Calculated properties

Task: estimate the SevenNet-0 (machine-learned potential) result for a neutral Ir-on-In antisite defect (Ir$_\text{In}$) (site 1 of 2) in In$_{8}$IrO$_{8}$ (I4/mmm, No. 139) (34-site supercell, all Δμ = 0 relative to the elemental phases).
Answer: defect formation energy 4.34 eV